First-principles data

- low-cristobalite SiO₂(101) with 4.9 single silanol groups per square nanometre, reaction O-Si(OEt)3* + H2O → O-Si(OH)(OEt)2* + EtOH (co-reactant's ligand exchange; following O-H* + Si(OEt)4 → O-Si(OEt)3* + EtOH; the grafted Si is bonded to one O of the surface), 1.63 nm² simulation cell: transition-state theory on RPBE//r²SCAN+rVV10 (remark: r2SCAN+rVV10 missed its lab check on barriers; a higher saddle may lie on the way) log rate (base 10, s⁻¹ per free site) with the gas at 1 Torr as the initial state, at 100 °C -16.0, log rate (base 10, s⁻¹ per free site) with the gas at 1 Torr as the initial state, at 200 °C -12.5, log rate (base 10, s⁻¹ per free site) with the gas at 1 Torr as the initial state, at 300 °C -10.2, log rate (base 10, s⁻¹ per free site) with the gas at 1 Torr as the initial state, at 400 °C -8.6, lg(k/s⁻¹), adsorbed state → TS, at 100 °C -9.2, lg(k/s⁻¹), adsorbed state → TS, at 200 °C -4.9